## MgSiAsP (I2₁2₁2₁), O-for-P substitution
r2SCAN with HSE06 band edges results
zero phonon line (hole capture at charge 0): 0.96 eV
relaxation energy (hole capture at charge 0): 0.49 eV
mean phonon energy (hole capture at charge 0): 28 meV
classical barrier to nonradiative capture (hole capture at charge 0): 0.11 eV
emission peak if radiative (hole capture at charge 0): 0.47 eV
emission width at 300 K (hole capture at charge 0): 0.39 eV

## La2SiO5 (C2/c), Cl on O's site, site 8f at 0.02 0.09 0.89, in the growth that favours it most
r2SCAN with HSE06 band edges results
remark: further charges may be stable
formation energy with Fermi level at valence band top (charge +1): -3.08 eV
formation energy with Fermi level at valence band top (charge -1): 8.57 eV

## ordered Hf₀.₈₇₅Zr₀.₁₂₅O₂ (P1), Zr monovacancy, in the growth regime where the defect forms most readily
r2SCAN with HSE06 band edges results
formation energy with Fermi level in mid gap: 1.59 eV

## grossite monocalcium dialuminate
DFT-r2SCAN results
nearest neighbours (Al–O): 1.73 Å
nearest neighbours (Ca–O): 2.31 Å

## antifluorite dimagnesium stannide, Sn monovacancy, in the growth regime where the defect forms most readily
r2SCAN with HSE06 band edges results
remark: further charges may be stable
formation energy with Fermi level in mid gap: 2.27 eV

## Ti₂Ru₃As₂ (R3m), Ge-for-As substitution, on the 3a site, fractional coordinates 0, 0, 0.25
r2SCAN with HSE06 band edges results
transition level above valence band (0/-1): 0.00 eV
transition level below conduction band (0/-1): 0.89 eV

## NbIrTe4 (Pmn21)
r2SCAN+rVV10 results
exfoliation energy: 23.5 meV/Å²
exfoliation energy: 94 meV/atom
layer work function: 4.65 eV
layer thickness between outermost nuclei: 4.01 Å
layer spacing in the crystal: 6.67 Å

## AgAsSeS (Pm), (010)-oriented surface, terminated by half a plane of AsS over AgSe
DFT-r2SCAN results
surface energy: 0.25 J/m²

## zinc-blende indium monophosphide, Si-for-In substitution adjacent to an O-for-P substitution
DFT-HSE06 results
binding energy (positive if they attract) (O_P(+1) + Si_In(+1) → O_P–Si_In(+2)): 0.28 eV
binding energy (positive if they attract) (O_P(0) + Si_In(+1) + e⁻ → O_P–Si_In(0)): 1.18 eV

## Li₂Ca (Fd3̄m), (100)-oriented surface, terminated by half a plane of Li over Ca
DFT-r2SCAN results
surface energy: 0.55 J/m²

## Cu₂Cd₀.₅Mn₀.₅GeS₄ (Pmn2₁), randomly mixed alloy
DFT-r2SCAN results
volume: 19.4 Å³ per atom

## Sr₃As₄ (Fdd2), C-for-As substitution, 16b position, fractional coordinates 0.09, 0.5, 0.0, optimal growth conditions for forming the defect
r2SCAN+rVV10 with HSE06 band edges results
formation energy with Fermi level at valence band top (charge +1): 2.77 eV
formation energy with Fermi level at valence band top (charge 0): 3.39 eV
formation energy with Fermi level at valence band top (charge -1): 4.33 eV

## HfTaN (P4/nmm), (100) surface, ending in half a plane of HfTaN over HfTaN
DFT-r2SCAN results
tensile surface stress averaged over directions: 2.9 N/m

## double perovskite La₂CoIrO₆
DFT-r2SCAN results
energy of formation: -2.41 eV per atom

## columbite-type magnesium metavanadate (Pbcn), Al-for-Mg substitution
DFT-HSE06 results
remark: further charges may be stable
transition level above valence band (+1/0): 2.42 eV
transition level below conduction band (+1/0): 1.14 eV

## Zn₂MnTe₃ (Cc), (010)-oriented surface, terminated by ZnMnTe₂ over Zn₂Te₂, from the bulk band edges
DFT-HSE06 results
ionization potential: 5.80 eV